WC gives neutral Rh on the Mo site in orthorhombic ordered W₀.₅Mo₀.₅Rh (Pmm2, #25) (32-atom cell, from the pure elements) (remark: doubtful: it includes the strain energy of another functional's geometry) a formation energy of -0.27 eV.
BLYP predicts that a neutral In vacancy (site 1 of 3) in triclinic AlIn₃As₂Sb₂ (P1, #1) (32-atom cell, from the pure elements) (remark: doubtful: it includes the strain energy of another functional's geometry) has a formation energy of 1.45 eV.
r2SCAN+SOC gives a neutral Zr vacancy (site 1 of 2) in trigonal ordered Hf₀.₅Zr₀.₅C (P-3m1, #164) (36-atom cell, from the pure elements) (remark: doubtful: it includes the strain energy of another functional's geometry) a formation energy of 9.78 eV.
DFT-LDA predicts that a neutral Cu vacancy in cubic ZrCu₂Zn intermetallic (Fm-3m, #225) (32-atom cell, from the pure elements) (remark: doubtful: it includes the strain energy of another functional's geometry) has a formation energy of 1.11 eV.
HSE predicts that neutral W on the Al site (next to 9 Al and 3 W) in triclinic WAl₅ intermetallic (P-1, #2) (36-atom cell, W-rich) (remark: doubtful: it includes the strain energy of another functional's geometry) has a formation energy of 0.58 eV.
r2SCAN+SOC gives a neutral Pt vacancy in hexagonal Rh₃Pt intermetallic (P6₃/mmc, #194) (24-atom cell, Pt-rich) (remark: doubtful: it includes the strain energy of another functional's geometry) a formation energy of 1.47 eV.
GGA-PBEsol gives a neutral K vacancy in orthorhombic KB₃H₈ (Cmcm, #63) (72-atom cell, from the pure elements) a formation energy of 4.91 eV.
PET-OMat-S (machine-learned potential) gives a neutral Y vacancy in tetragonal Y₂AgCu₄Ga₃ intermetallic (P-4m2, #115) (30-atom cell, from the pure elements) a formation energy of 3.52 eV.
DFT-LDA gives neutral Ga on the Sb site in triclinic Ga₂In₃P₄Sb (P1, #1) (40-atom cell, from the pure elements) (remark: doubtful: it includes the strain energy of another functional's geometry) a formation energy of 1.50 eV.
r²SCAN gives neutral Zn on the Ga site in cubic RuPdZnGa intermetallic (F-43m, #216) (32-atom cell, from the pure elements) a formation energy of 0.66 eV.
HSE gives a neutral vanadium vacancy (12-fold site) in hexagonal V₅Cr intermetallic (P6₃/mmc, #194) (36-atom cell, V-rich) (remark: doubtful: it includes the strain energy of another functional's geometry) a formation energy of 3.05 eV.
GGA-PBEsol gives a neutral Sc vacancy in tetragonal Sc₂FeAu intermetallic (P4/mmm, #123) (32-atom cell, from the pure elements) a formation energy of 3.20 eV.
GGA-PBEsol predicts that a neutral Al vacancy (site 1 of 2) in trigonal Al₂In₂N₃P (P3m1, #156) (32-atom cell, from the pure elements) has a formation energy of 4.54 eV.
r²SCAN predicts that a neutral Mg vacancy in tetragonal MgVCo₂ intermetallic (P4/mmm, #123) (32-atom cell, from the pure elements) (remark: doubtful) has a formation energy of 2.72 eV.
GGA-PBEsol gives a neutral Pt vacancy (site 3 of 3) in tetragonal Sr₂Pt₄AlSi₃ (strontium platinum aluminum silicide) (P-4m2, #115) (30-atom cell, from the pure elements) a formation energy of 2.74 eV.
vdW-DF2 predicts that a neutral La vacancy in Sr3LaPd4 (P4/mmm) (32-atom cell, from the pure elements) (remark: doubtful: it includes the strain energy of another functional's geometry) has a formation energy of 2.38 eV.